{"formula": "cubic Co", "sg": "Fm-3m", "case": "suspended (111)-oriented film, 4 nm in thickness,, thickness of 20 atomic planes", "xc": "r2SCAN on rescaled PBEsol geometries", "remark": "a lower magnetic state may have been missed", "largest atomic magnetic moment [μB]": 1.91, "lowest atomic magnetic moment (negative if opposed to the largest) [μB]": 1.87, "net sum of the atomic magnetic moments (per 20-atom cell) [μB]": 37.66}
{"formula": "Ti", "sg": "P63/mmc", "case": "free-standing 1.02 nm diameter [10-10] nanowire, 24 atoms per repeat", "xc": "DFT (r2SCAN)", "remark": "magnetic here, unlike the bulk, perhaps spuriously; a lower magnetic state may have been missed", "largest atomic magnetic moment [μB]": 1.26, "lowest atomic magnetic moment (negative if opposed to the largest) [μB]": -1.26, "net sum of the atomic magnetic moments (per 24-atom cell) [μB]": 0.01}
{"formula": "cubic Rh", "sg": "Fm-3m", "case": "suspended (110)-oriented film, 1.21 nm in thickness,, thickness: 9 atomic layers, adsorbate: H (ordered, top side only), coverage: 9.8 atoms/nm²", "xc": "RPBE on rescaled r2SCAN geometries", "remark": "functionals differ widely on its moments", "largest atomic magnetic moment [μB]": 0.00}